Simulation summary

When the gas-phase oxygen transfer Ru(CH3)Cp(CO) + N2O → RuO(CH3)Cp(CO) + N2 is calculated with ωB97X-D3(BJ), the 298 K reaction entropy at 1 bar is 3.8 J/(mol K) and the ZPE contribution to the enthalpy of reaction is -4.4 kJ/mol.